zinc iodide (ZnI2), 2D form
functional: PBEsol+D3(BJ)+SOC
lowest ω_opt(Γ) (< 0 if imaginary): 43.25 cm-1

Pb3Zr2S7 [I4/mmm]
functional: SevenNet-0 (machine-learned potential)
lowest ω_opt(Γ) (< 0 if imaginary): -86.73 cm-1

rutile F2Zn [P4_2/mnm, no. 136], +1.5% shear deformation between [001] and [100]
functional: DFT (PBE)
lowest ω_opt(Γ) (< 0 if imaginary): 71.24 cm-1
average high-frequency dielectric constant: 2.567
isotropically averaged refractive index n(λ → ∞): 1.602
measured: unstrained F2Zn (rutile, P42/mnm): refractive index 1.497 (single crystal)

SeTeW, 2D form, in-plane εxx = εyy = +2.4%
functional: MACE-MPA-0 (machine-learned potential)
lowest ω_opt(Γ) (< 0 if imaginary): 129.2 cm-1

sodium magnesium arsenide (NaMgAs) [P4/nmm, no. 129], ε_biax = -1.2% in the (001) plane
functional: PBE+D3(BJ)
lowest ω_opt(Γ) (< 0 if imaginary): 109.5 cm-1

B3P2As [Cmc21]
functional: GFN1-xTB (tight binding)
lowest ω_opt(Γ) (< 0 if imaginary): 127.2 cm-1

ordered In0.5Al0.5P0.5As0.5 [P3m1, no. 156], ε_biax = -0.5% in the (0001) plane
functional: DFT (PBEsol)
lowest ω_opt(Γ) (< 0 if imaginary): 56.66 cm-1

CdZnSSe [Pmm2]
functional: DFT (PBEsol)
lowest ω_opt(Γ) (< 0 if imaginary): 59.48 cm-1

I2Te2Th, 2D form
functional: DFT (PBEsol)
lowest ω_opt(Γ) (< 0 if imaginary): 29.74 cm-1

BN2Sc [P3m1, no. 156]
functional: PET-OMAD-S (machine-learned potential)
lowest ω_opt(Γ) (< 0 if imaginary): 105.8 cm-1

zinc-blende HgSe [F-43m, no. 216], ε_biax = -1.2% in the (001) plane
functional: PET-OMat-S (machine-learned potential)
lowest ω_opt(Γ) (< 0 if imaginary): 114.9 cm-1

yttrium aluminum nitride (YAlN2) [P4/mmm, no. 123]
functional: DFT (PBEsol)
lowest ω_opt(Γ) (< 0 if imaginary): -309.1 cm-1

AlAsGa2Sb2 [P3m1, no. 156], ε_biax = +1% in the (0001) plane
functional: SevenNet-l3i5 (machine-learned potential)
lowest ω_opt(Γ) (< 0 if imaginary): 42.68 cm-1

barium gold selenide (BaAu2Se2) [I4/mmm, no. 139]
functional: PET-OMat-S (machine-learned potential)
lowest ω_opt(Γ) (< 0 if imaginary): -68.65 cm-1

cubic K2SnBr6 [Fm-3m], -0.5% biaxial strain in the (110) plane
functional: PET-MAD-S 1.6 (machine-learned potential)
lowest ω_opt(Γ) (< 0 if imaginary): -31.72 cm-1

Li2MgCd [Fm-3m]
functional: DFT (PBE)
lowest ω_opt(Γ) (< 0 if imaginary): 129.9 cm-1

ordered In0.5Ga0.5P [P3m1, no. 156], ε_biax = -0.8% in the (0001) plane
functional: PET-OMat-S (machine-learned potential)
lowest ω_opt(Γ) (< 0 if imaginary): 59.29 cm-1

InGa2As3 [I-4m2]
functional: RPBE
lowest ω_opt(Γ) (< 0 if imaginary): 58.18 cm-1

GaAlN2 [R3m], +2% biaxial strain in the (11-20) plane
functional: DFT (PBEsol)
lowest ω_opt(Γ) (< 0 if imaginary): 175.6 cm-1

GeMgN2 [Pna2_1, no. 33], at the lattice parameters of MgSiN2
functional: DFT (PBEsol)
lowest ω_opt(Γ) (< 0 if imaginary): 151.3 cm-1
average high-frequency dielectric constant: 4.744
isotropically averaged refractive index n(λ → ∞): 2.178

WTe2, sheet, +1.6% uniaxial strain in its plane, at right angles to a shortest lattice vector
functional: DFT (PBE)
lowest ω_opt(Γ) (< 0 if imaginary): 117.2 cm-1

Sb2Te3 [R-3m, no. 166], ε_biax = -3% in the (0001) plane
functional: r2SCAN+rVV10
lowest ω_opt(Γ) (< 0 if imaginary): 48.24 cm-1

ordered Sc0.75Al0.25N [Cmmm, no. 65]
functional: r2SCAN meta-GGA
lowest ω_opt(Γ) (< 0 if imaginary): 180.2 cm-1

Al3AsBi2 [P3m1], on the lattice of Al3AsSb2
functional: r2SCAN meta-GGA
lowest ω_opt(Γ) (< 0 if imaginary): 31.56 cm-1